| formula | system | theory | remark | quadrupole coupling C_Q of ¹⁷O [MHz] |
|---|---|---|---|---|
| am-InGaZnO4 | O atom (bonded to 2 In and 2 Ga; 2.80 Å from the defect) at an O vacancy (charge 0; the missing O was bonded to 3 In and 1 Ga; nearest metals In at 1.9 Å, In at 2.0 Å, In at 2.5 Å, Ga at 2.5 Å and Ga at 2.9 Å) | LAK on r2SCAN geometries | such values missed their lab check; a learned potential made the glass; the sign means little, as η is near 1 | -2.15 |
| amorphous In-Ga-Zn oxide (In:Ga:Zn = 4:2:3) | O atom (bonded to 3 In and 1 Zn at 2.05 to 2.26 Å), defect-free, quenched sample 1 | HSE06 on r2SCAN geometries | such values missed their lab check; a learned potential made the glass | -2.56 |